Simulation summary

With LDA on r2SCAN+rVV10 geometries, we obtain for a slab model of the tetragonal Hf0.5Zr0.5O2 (101) surface (P42/nmc, free-standing, 5 cation layers) (orientation referred to a 3.6 Å × 3.6 Å × 5.2 Å cell, cation planes alternately Hf and Zr, peroxide formed by adding 4 O per 45 Å² to each face) (remark: not checked against measurements; it may have no barrier to the lower form; only metastable) a γ_surf (mean of both faces, relative to the crystal and free O2 at 0 K) of 1.57 J/m^2, an E − E_ref (ref.: bulk monoclinic P21/c with isolated O2 at 0 K) of 527.0 meV per cation and an absolute value of the vacuum-level discontinuity across the film of 0.05 eV.
Calculations on an unsupported 5-cation-layer ZrO2 (211) slab cleaved from the antipolar Pbca phase (orientation given for a 10.1 × 5.3 × 5.1 Å bulk cell, top and bottom each with 4 × (O exchanged for 2 F) per 91 Å²) with r2SCAN on r2SCAN+rVV10 geometries (remark: not checked against measurements) yield a γ_surf (mean of both faces, relative to the crystal and free HF and H2O at 0 K) of -0.29 J/m^2, an E_rel w.r.t. bulk monoclinic P21/c, HF(g) and H2O(g) at 0 K of -43.7 meV per cation, a ΔE_bulk of the parent phase relative to the m-phase (P21/c) of 39.8 meV per cation, a surface reaction energy for HF on the bare film, per O swapped for 2 F with H2O eliminated (negative if downhill) of -2.184 eV and an absolute value of the vacuum-level discontinuity across the film of 0.00 eV.